First-principles data

We ran r²SCAN+rVV10 shifted to the HSE06 gap on CaNTe (P2₁/c) and found that its refractive index at 589 nm (perpendicular to the bc plane) is 2.30, its refractive index at 589 nm (along b) is 2.39 and its refractive index at 589 nm (along c) is 2.45. When Ca2IrB (R3m) is calculated with r²SCAN+rVV10, the resistivity times mean free path along worst axis is 35.9 ×10⁻¹⁶ Ω m². When In₂Pt₉Sc (P4/mmm) is calculated with r2SCAN, the calculated band gap is 0.00 eV. We ran r2SCAN on GaMg₆Zn (I4/mmm) and found that its reflectance (450 nm) is 89 %, its reflectance (550 nm) is 88 %, its reflectance (633 nm) is 88 % and its reflectance (650 nm) is 87 %. When InLa₂Se₅Zn (Cmc2₁) is calculated with r²SCAN+rVV10, the states at the Fermi level per eV per atom of its element (La 5d) is 0.32, the states at the Fermi level per eV per atom of its element (La 4f) is 0.10, the states at the Fermi level per eV per atom of its element (Zn 3d) is 0.002, the states at the Fermi level per eV per atom of its element (In 5s) is 1.10, the states at the Fermi level per eV per atom of its element (In 5p) is 0.070 and the states at the Fermi level per eV per atom of its element (Se 4p) is 0.21. When AgRhF6 (Fm-3m) is calculated with r2SCAN, the nearest neighbours (Rh–F) is 1.89 Å and the nearest neighbours (Ag–F) is 2.30 Å. We ran r²SCAN+U on Ce3O4Br (Cmcm) and found that its mean electron mass is 1.10 electron masses. When CaGa₂NiPd (I4̄m2) is calculated with r2SCAN, the interband ε2 (0.5 eV) is 87, the interband ε2 (0.75 eV) is 46, the interband ε2 (1 eV) is 36, the interband ε2 (1.25 eV) is 25, the interband ε2 (1.5 eV) is 23 and the interband ε2 (2 eV) is 13. When F₆IrK₂ (P3̄m1) is calculated with r2SCAN, the net moment is 0.00 μB per atom. When Co₄GaNb (F4̄3m) is calculated with r2SCAN, the field gradient Vzz (Nb) is 0.00 ×10²¹ V/m², the field gradient Vzz (Co) is -5.53 ×10²¹ V/m², the field gradient's asymmetry (Co) is 0.00, the quadrupole coupling size (Co) is 56.1 MHz, the highest NQR line (Co) is 12.0 MHz and the field gradient Vzz (Ga) is 0.00 ×10²¹ V/m². When O₆OsSr₂ (P2₁/c) is calculated with r2SCAN, the nearest neighbours (Os–O) is 1.83 Å and the nearest neighbours (Sr–O) is 2.48 Å. We ran r2SCAN on MnNb₁₄W (P4/mmm) and found that its elastic constant (C11) is 254 GPa, its elastic constant (C12) is 129 GPa, its elastic constant (C13) is 123 GPa, its elastic constant (C33) is 255 GPa, its elastic constant (C44) is 30.1 GPa and its elastic constant (C66) is 27.2 GPa.